Simulation summary

When LiSc7B8O4 in P-3m1 is calculated with r²SCAN, the density is 3.80 g/cm³, the energy above competing phases is 152 meV/atom, the cohesive energy is 6.24 eV/atom and the states at Fermi level is 0.38 per eV per atom.
We ran r²SCAN+U on K14Cu12O13 in Pm-3m and found that its density is 3.01 g/cm³ and its energy above competing phases is 40 meV/atom.
When Be12BC5 in P4/nmm is calculated with r²SCAN, the density is 2.39 g/cm³, the energy above competing phases is 28 meV/atom, the cohesive energy is 5.21 eV/atom and the states at Fermi level is 0.04 per eV per atom.
We ran r²SCAN on Sr2AgInP2H2 in Pccm and found that its density is 4.88 g/cm³, its energy above competing phases is 57 meV/atom and its cohesive energy is 3.19 eV/atom.
When ScAlO3 (perovskite, Pnma) is measured, the density is 4.28 g/cm³. When ScAlO3 in Pnma is calculated with r²SCAN, the density is 3.55 g/cm³, the energy above competing phases is 33 meV/atom and the cohesive energy is 6.78 eV/atom.
When SiPS in Pnma is calculated with r²SCAN, the density is 2.34 g/cm³, the energy above competing phases is 87 meV/atom and the cohesive energy is 4.04 eV/atom.
We ran r²SCAN on AlB4 in P6/mmm and found that its density is 2.97 g/cm³, its energy above competing phases is 200 meV/atom, its cohesive energy is 5.52 eV/atom and its states at Fermi level is 0.15 per eV per atom.
We ran r²SCAN+rVV10 on PtScTe in P4/nmm and found that its density is 9.50 g/cm³, its energy above competing phases is 211 meV/atom, its cohesive energy is 5.37 eV/atom and its states at Fermi level is 0.29 per eV per atom.
We ran optB86b-vdW on PF3 in P213 and found that its density is 2.00 g/cm³ and its energy above competing phases is 8 meV/atom.
We ran r²SCAN+rVV10 on NaBi3S5 in C2/m and found that its density is 5.74 g/cm³, its energy above competing phases is 26 meV/atom and its cohesive energy is 3.31 eV/atom.
When ScTi5N6 in C2/m is calculated with r²SCAN, the density is 5.23 g/cm³, the energy above competing phases is 9 meV/atom, the cohesive energy is 6.66 eV/atom and the states at Fermi level is 0.36 per eV per atom.
In experiments on Sr2MnWO6 (cubic, (NH4)3FeF6 type, Fm-3m), the density is 6.59 g/cm³ (calculated from lattice constant). We ran r²SCAN on Sr2MnWO6 in P21/c and found that its density is 6.59 g/cm³, its energy above competing phases is -40 meV/atom and its cohesive energy is 5.96 eV/atom.